Task: estimate the r2SCAN+rVV10 result for Cs2AgPuI6 (C2/m).
Answer: volume magnetization μ_0M 0.14 T

Q: What does DFT (r2SCAN) give for K3LiAuO4 (C2/c)?
A: The volume magnetization μ_0M is 0.079 T and the spin polarization ratio at the Fermi level is -100 %.

Q: What does r2SCAN+rVV10 give for U2H2I3Br (P3m1)?
A: The magnetic moment per atom is 0.00 μB per atom.

Task: estimate the DFT (r2SCAN) result for MgNi3Si2 (P63/mmc).
Answer: hyperbolic bandwidth 0.00 eV and absorptive part ε_2 of the interband dielectric function averaged from 800 to 2500 nm 24

Q: What does r2SCAN+U shifted to the HSE06 gap give for Mn2FeTaO6 (R3)?
A: The refractive index extrapolated to infinite wavelength is 2.22, the ion-clamped dielectric constant is 4.92, the n at 589 nm is 2.35, the optical anisotropy Δn in the long-wavelength limit is 0.067, the birefringence at 589 nm is 0.084 and the Abbe number is 8.2.

Task: estimate the DFT (r2SCAN) result for SrGaSi (P-6m2).
Answer: hyperbolic bandwidth 0.15 eV and absorptive part ε_2 of the interband dielectric function averaged from 800 to 2500 nm 8.3

Q: What does DFT (r2SCAN) give for NiCu2Zn9 (P-1)?
A: The small-sphere absorption in water over the 400–700 nm range is 12 μm²/μm³ and the small-sphere absorption in water over the 700–1350 nm range is 3.6 μm²/μm³.

Task: estimate the DFT (r2SCAN) result for the 193Ir Mössbauer spectrum of LaRhIrGa2 (P4/nmm).
Answer: Ir IS vs. Ir metal 1.05 mm/s

Task: estimate the DFT (r2SCAN) result for Na2AcInS4 (Imma).
Answer: V_zz at the In nucleus 3.97 ×10²¹ V/m², EFG asymmetry parameter η at the In site 0.54, magnitude of e²qQ/h at the In site 74.2 MHz, highest nuclear quadrupole resonance frequency of indium 12.1 MHz, V_zz at the Ac nucleus -16.4 ×10²¹ V/m² and EFG asymmetry parameter η at the Ac site 0.60

Task: estimate the DFT (r2SCAN) result for La4CoSn (C2/m).
Answer: La-5d N(E_F) per eV per La atom 0.73, La-4f N(E_F) per eV per La atom 0.084, Co-3d N(E_F) per eV per Co atom 0.34, Sn-5s N(E_F) per eV per Sn atom 0.013 and Sn-5p N(E_F) per eV per Sn atom 0.18

Task: estimate the r2SCAN+rVV10 result for Rb2Sn2SbAs (P3m1).
Answer: energy offset between the first and second valence bands 0.17 eV

Q: What does DFT (r2SCAN) give for K3Li2AlF9 (P-3m1)?
A: The plasma frequency is 0.86 eV, the rms band velocity at the Fermi level is 1.31 ×10⁵ m/s, the ρ_0 × λ is 98.4 ×10⁻¹⁶ Ω m², the lowest Drude plasma frequency is 0.03 eV, the largest principal value of ω_p is 1.05 eV and the product of resistivity and electron mean free path along the most favourable axis is 65.6 ×10⁻¹⁶ Ω m².

Task: estimate the DFT (r2SCAN) result for Zr2BS MAX phase.
Answer: enthalpy of formation -1.38 eV atom⁻¹

Q: What does DFT (r2SCAN) give for Ca3Ga2N4 (C2/m)?
A: The electron effective mass m_n* (density of states) is 0.32 mₑ, the 300 K effective density of conduction-band states N_C is 4.6e+18 cm^-3, the energy of the next conduction band above the lowest one is 1.88 eV, the effective hole mass is 1.0 mₑ, the density-of-states mass m_d* for holes is 2.7 mₑ and the valence-band effective DOS at room temperature is 1.1e+20 cm^-3.

Q: What does DFT (r2SCAN) give for La2PtCu (Amm2)?
A: The electronic density of states N(E_F) with SO coupling is 0.89 per eV per atom and the binding energy per atom relative to free atoms (SOC included) is 4.89 eV atom⁻¹.

Q: What does DFT (r2SCAN) give for ZrPd8Sn2 (C2/m)?
A: The computed band gap in the presence of spin-orbit coupling is 0.00 eV.

Task: estimate the DFT (r2SCAN) result for BaCu6Ge2S8 (Pbcm).
Answer: atomic volume 18.8 Å³/atom

Q: What does DFT (r2SCAN) give for La2RhGa2 (C2/m)?
A: The V_zz at the Rh nucleus is 1.50 ×10²¹ V/m² and the EFG asymmetry parameter η at the Rh site is 0.71.

Q: What does hybrid DFT (HSE06) give for AcCoN3 (C2/m)?
A: The computed E_gap is 1.60 eV.

Task: estimate the DFT (r2SCAN) result for La2Ir3PtSi4 (P-4m2).
Answer: Im ε_inter at ħω = 3 eV 11 and Im ε_inter at ħω = 5 eV 9.1

Task: estimate the DFT (r2SCAN) result for V5CrMn4 (P4/mmm).
Answer: elastic constant C11 227 GPa, elastic constant C12 28.7 GPa, elastic constant C13 24.9 GPa, elastic constant C33 271 GPa, elastic constant C44 72.6 GPa and elastic constant C66 75.6 GPa

Q: What does DFT (r2SCAN) give for ScNi5Sb (P4/mmm)?
A: The shear modulus G is 56.9 GPa, the Young modulus is 152 GPa, the Poisson's ratio ν is 0.33, the crystal density is 7.92 g/cm^3, the modulus of hydrostatic compression is 150 GPa and the A^U is 0.73.

Task: estimate the DFT (r2SCAN) result for Bi2TiO5 (Cmcm).
Answer: distance between the nearest titanium and oxygen atoms 1.82 Å and distance between the nearest bismuth and oxygen atoms 2.19 Å

Q: What does r2SCAN+rVV10 give for ordered Cs0.5Na0.5GaI4 (R-3)?
A: The occupied I 5p band centre relative to the VBM is -1.26 eV.